## SrGeO3 (Pm-3m)
MS2 results
orientation-averaged shear modulus G: 130 GPa
tensile modulus (isotropic): 315 GPa
isotropic Poisson ratio ν: 0.210
stiffness matrix element C11: 311 GPa
stiffness matrix element C12: 117 GPa
stiffness matrix element C13: 117 GPa

## Na2ZnSn2S6 (Fdd2)
DFT-r2SCAN results
formation enthalpy: -0.85 eV per atom

## chalcopyrite silver selenogallate
r2SCAN+D3 results
bulk modulus K: 60 GPa
experimental value: bulk modulus 54.8 GPa (chalcopyrite)

## indium sesquitelluride (Imm2)
rev-vdW-DF2 results
lattice parameter a: 4.402 Å
unit-cell parameter b: 13.202 Å
cell parameter along the c axis: 6.230 Å